Compound, Symmetry, Case, Method, Remark, Result
LaBi₃, -, "thin film exposing the (100) face, approximately 9 Å in thickness, {110}-oriented with respect to the parent tetragonal axes", r²SCAN, -, density of states N(E) averaged over approximately EF ± 0.2 eV 0.551 states/eV per atom
WC-type niobium(III) nitride, -, "Sc-on-Nb substitution (Sc_Nb), on 1 of 18 sublattice sites", PBEsol, -, density of states N(E) averaged over approximately EF ± 0.4 eV 0.277 states/eV per atom
monoclinic RbKSb₂S₄, C2, "Sn-on-Sb substitution (Sn_Sb) (site 2 of 2), on 1 of 8 sublattice sites", TASK, -, M_tot per cell 1 μB; maximum local spin moment 0.275 μB
monoclinic In₄Al₄N₂As₃P₃, Cm, -, PBEsol, -, mean atomic volume 20.7 Å3/atom
BaAu5, P6/mmm, "(10-10) surface, 12.0 Å film", PET-OMAD-S (machine-learned potential), -, surface formation energy 1.06 J/m²
ScVO3, R-3, "(0001) surface, 9.3 Å film", AM05, -, net spin moment 0.40 μ_B/atom
orthorhombic SrPd₂Bi, Pna2₁, -, PBEsol, -, formation energy -0.64 eV/atom
orthorhombic perovskite yttrium orthoscandate, -, "(001) surface plane, 8.1 Å thin film", HSE06, -, valence band maximum below the vacuum level 6.80 eV
La3NiAl5, P31m, "Si substituting for Al (9-fold site), 1 in 15", r2SCAN+rVV10+SOC, -, density of states N(E) averaged over approximately EF ± 0.4 eV 0.589 states/eV per atom
SrCa2WN4, Pmn21, "neutral N vacancy (site 1 of 3), 32-atom cell", HSE06, -, calculated largest energy gap near the Fermi level 1.736 eV; calculated energy of the lowest unoccupied state relative to the highest occupied state 1.039 eV; M_tot per cell 1 μB; maximum local spin moment 0.039 μB
monoclinic Nb₂Mo₃Se₁₀, Cm, "two-dimensional structure, layer number N = 1", HSEsol, doubtful: this k-mesh is coarse for a metal, valence band maximum below the vacuum level 5.91 eV
tetragonal RbNaMg₂Bi₂, P4mm, -, PBEsol, -, bulk modulus B 17 GPa
Zr2TiS6, P-3m1, "neutral S vacancy (site 1 of 3), 36-atom cell", BEEF-vdW, -, M_tot per cell 1.997 μB; maximum local spin moment 0.543 μB
orthorhombic Sr₄GaSi₃, Pmm2, "As-on-Si substitution (As_Si) (site 1 of 3), on 1 of 12 sublattice sites", r²SCAN, -, substitutional energy -0.86 eV
HgPb2Br4, C2/m, "(110) surface, 4.2 Å film", HSE06, -, valence band maximum below the vacuum level 6.80 eV
monoclinic ReOF₂, C2/m, -, HISS, "doubtful: the k-mesh, or the interpolation on it, may be too coarse", density of states N(E) averaged over approximately EF ± 0.2 eV 0.135 states/eV per atom